First-principles data

Compound; Symmetry; Case; Theory; Result
AlGa2P3; #156; -; GW (G0W0@PBE); calculated E_g^dir 2.675 eV
NaLiH2; P4/mmm; +2% biaxial strain in the (001) plane; GGA-PBE; volume per atom 11.8 A^3/atom